BaCl2 (space group P-62m) by DFT-PBEsol -> softest optical mode frequency at q = 0 (negative if unstable) 43.65 1/cm, ε∞ (isotropic average) 3.394
ScBSb2 (space group Cm, No. 8) by MACE-MPA-0 (machine-learned potential) -> softest optical mode frequency at q = 0 (negative if unstable) 40.93 1/cm
layered lithium cobaltate (space group R-3m, No. 166), +1.5% uniaxial strain along [0001] by PET-OMAD-S (machine-learned potential) -> softest optical mode frequency at q = 0 (negative if unstable) 229.5 1/cm
RhPb (space group P63/mmc, No. 194) by DFT-r2SCAN -> softest optical mode frequency at q = 0 (negative if unstable) 104.8 1/cm
ScAlO3 (space group R3c), +3% biaxial strain in the (0001) plane by SevenNet-0 (machine-learned potential) -> softest optical mode frequency at q = 0 (negative if unstable) 213.8 1/cm
HfZr2Ti2O10 (space group R-3m, No. 166) by MACE-MPA-0 (machine-learned potential) -> softest optical mode frequency at q = 0 (negative if unstable) -92.84 1/cm
SiGe (space group P3m1), -1.5% uniaxial strain along [1-100], other dimensions held by Tersoff (force field) -> softest optical mode frequency at q = 0 (negative if unstable) 81.54 1/cm
SnGeO4 (space group Cmmm, No. 65), -1.2% uniaxial strain along [010] by rigid-ion Morse (force field) -> softest optical mode frequency at q = 0 (negative if unstable) 173.0 1/cm